DFT results

Calculations on the recoil ejection of Ga from the surface of (110) face of In$_{0.5}$Ga$_{0.5}$As with no adsorbed species (6.373 eV primary knock-on atom Ga, 0.84 Å deeper than the outermost atom, 3 Ga–As bonds to the slab, directed along the normal toward vacuum, 1.46 nm² cell, 0 K, one simulation) with r²SCAN molecular dynamics yield a magnetic moment within the Ga's atomic spheres (at 113.87 fs) of 0.00 μB, a magnetic moment within the Ga's atomic spheres (at 139.46 fs) of 0.00 μB, a magnetic moment within the Ga's atomic spheres (at 169.72 fs) of 0.09 μB and a magnetic moment within the Ga's atomic spheres (at 198.54 fs) of 0.13 μB.